DFT results

When aqueous complex formation ([Ni(H₂O)₆]^2+ + C₅H₁₀NO₂S^- = [Ni(C₅H₁₀NO₂S)(H₂O)₃]^+ + 3 H₂O) (ligand, in any protonation state: L-methioninate) is calculated with ωB97M-V/SMD//B3LYP-D4 with no outer waters (remark: this method missed its lab check; the method's mean absolute error on like measurements is 8.1 log units), the log10 of the stability constant at 25 °C is 17.8 and the standard reaction Gibbs energy at 25 °C is -101.8 kJ/mol.
We ran r2SCAN on ZnO (P63mc) (wurtzite structure, in tension along [0001], other stresses relaxed) and found that its volume strain εV in tension at ε = 1% is 0.3 %, its volume strain εV in tension at ε = 2.5% is 0.9 %, its volume strain εV in tension at ε = 5% is 1.7 %, its volume strain εV in tension at ε = 7.5% is 2.6 %, its volume strain εV in tension at ε = 10% is 3.8 % and its volume strain εV in tension at ε = 12.5% is 4.9 %.